formula & case & functional & remark & result \\
\hline
Zr(NMe2)4 adsorbed on α-quartz SiO2(0001) with 9.7 geminal silanols per nm² & coverage 0.70 per nm², reacted: ZrC8H25N4 (with H from the surface, on O) & RPBE-D3//r2SCAN+rVV10 & the same calculation in r2SCAN+rVV10 missed its lab check; other products may be lower & reactive adsorption energy from the gas (negative if exothermic) -1.91 eV \\
a-InGaZnO$_{4}$ at a low density of 4.75 g/cm³ & O atom (bonded to 1 Ga and 2 Zn; 3.26 Å from the defect) at an O vacancy holding one H (charge -1; as H on metal; the missing O was bonded to 1 In, 1 Ga and 1 Zn; nearest metals In at 2.0 Å, Zn at 2.0 Å, Ga at 2.0 Å, Ga at 3.0 Å and Zn at 3.7 Å) & HSE06 on r2SCAN geometries & such values missed their lab check; a learned potential made the glass; it may ionize in a larger cell; metals trap two of the electrons, and in HSE06 such forms are almost never as stable as charge +1 & quadrupole coupling C_Q of ¹⁷O 5.77 MHz \\
the aqueous oxidation of the Ge-Si bond of Ge(SiH3)(OH)2-SiH3 (a cluster model of SiGe) by H2O2 & 4 further explicit waters, etchant at 1 mol/L, multistep oxidation & LC-ωPBE-D3(BJ)/SMD//B3LYP-D4 & this method missed its lab check; the change with temperature is unreliable; ωB97M-V's barriers for Ge and SiGe are far above those from measured etch rates & log10 of the Eyring rate per bond in s⁻¹ (80 °C, 1 mol/L of etchant) -6.9 \\
[Sn(C$_{3}$H$_{4}$N$_{2}$)(OH)(H$_{2}$O)$_{2}$]⁺ in aqueous solution & seesaw, singlet, ligand bound by 1 ring N, protonated at ring N; ligand, in any protonation state: pyrazole & ωB97M-V/SMD//B3LYP-D4 with 12 explicit outer waters & - & total intrinsic atomic orbital charge on the outer waters 0.15 e \\
slab of GaN(0001) passivated with OH on ¾ of its uppermost Ga atoms and H$_{2}$O on the remaining ¼, at an added HF coverage of 1.0 per nm² & periodic surface cell, 1.05 nm² in area & RPBE//r2SCAN+rVV10 & the polar slab has an unscreened field; the starting surface has a lower form & shift of the vacuum level from the unmodified surface (against the potential deep in the slab) 0.10 eV \\
β-phase Si$_{3}$N$_{4}$ (0001) facet with areal densities [Si-H] = 6.0 nm⁻² and [NH] = 6.0 nm⁻² & reaction Si-H* + SiMe3(NMe2) → Si-NMe2* + SiHMe3 (SiMe3(NMe2) = (dimethylamino)trimethylsilane), 1.50 nm² of surface per supercell & ωB97M-V//r2SCAN+rVV10 with a CCSD(T) cluster correction & not checked against measurements & reaction energy (from the separated reactants to the adsorbed products) -0.73 eV; reaction energy (from the separated reactants to the separated products) -0.24 eV; desorption energy of the gaseous product 0.50 eV \\
gas-phase reaction [ScCl3]2 → 2 ScCl3 & - & r2SCAN-D4//PBE0-D3(BJ) & not checked against measurements & dissociation enthalpy at 298 K 195.7 kJ/mol \\
single Ni atom on unsupported pristine trigonal-prismatic (1H) monolayer WSe$_{2}$ at 4% equibiaxial tensile strain & - & RPBE on r2SCAN+rVV10 geometries & not checked against measurements & barrier to pass through the sheet from where it lands 0.91 eV \\